DFT results

[DFT (r2SCAN)] TaN (P6̄m2), cleavage fracture on a (101̄0) plane decorated with Cr_Ta substitutional defects, WC-type structure, 2.95 Cr per nm² or 1 per 4 primitive cells of the plane, neutral cell, cut between atomic planes 1.70 Å apart, with N outermost on one side and Ta on the other, with Cr in the crystal before cleaving (remark: r2SCAN probably overstates the clean faces' magnetism): net Bader charge of chromium = 1.03 e, shortest chromium-nitrogen distance = 2.178 Å, μ(Cr) = 1.96 Bohr magnetons, expansion perpendicular to the sheet = -0.03 Å
[DFT (r2SCAN)] Re (P63/mmc), Cr on Re's site: net Bader charge of chromium = 0.75 e, μ(Cr) = 2.17 Bohr magnetons, V_rel = -1.5 Å^3, shortest chromium-rhenium distance = 2.73 Å